PBEsol on HSE06 geometries run on cassiterite (stannic oxide), pair made of a F dopant on an O site and a Zn dopant on a Sn site, charge 0, spin 1/2, about Cs symmetry finished: net spin magnetization summed over all F sites = 0.00 electrons, net spin magnetization summed over all O sites = 1.03 electrons, net spin magnetization summed over all Sn sites = -0.03 electrons, net spin magnetization summed over all Zn sites = 0.00 electrons
DD-PBE0 on HSE06 geometries run on ordered Hf0.5Zr0.5O2 in Pc, pair made of a F dopant on an O site and a Ti dopant on a Hf site, polar orthorhombic phase, Hf and Zr in alternate (001) planes, charge +2, spin 1/2, on the O site with 1 Hf and 2 Zr at a mean 2.11 Å, about C1 symmetry finished: net spin magnetization summed over all F sites = 0.00 electrons, net spin magnetization summed over all Hf sites = -0.01 electrons, net spin magnetization summed over all O sites = 1.05 electrons, net spin magnetization summed over all Ti sites = -0.04 electrons, net spin magnetization summed over all Zr sites = -0.01 electrons